First-principles data

rev-vdW-DF2 run on decomposition of surface-bound HCOOH to surface-bound HCOO and H on Mo(110) with 4.5 coadsorbed N(CH₃)₂ per nm², A = 1.12 nm² (remark: this method missed its lab check on clean surfaces' barriers; the layer rearranges into a higher form than its reference, and a lower one may exist; an adsorbed state may be short-lived; the barrier may be too high, as the path starts above the reactants' lowest state) finished: Ea,rev (from separately adsorbed products) = 1.60 eV
r2SCAN+rVV10//rev-vdW-DF2 run on HCOOH* → CHOH* + O* on Ru(0001) at a DMPD precoverage of 1.3 nm⁻², 1.59 nm² cell, dmpd: 2,4-dimethylpentadienyl (remark: the same calculation in rev-vdW-DF2 missed its lab check on clean surfaces' barriers; an adsorbed state may be short-lived) finished: Ea,rev (from separately adsorbed products) = 1.27 eV